DFT results

At the r2SCAN level, USb<sub>2</sub>O<sub>6</sub> in C2/m shows a share of Sb s in the valence edge of 26 %.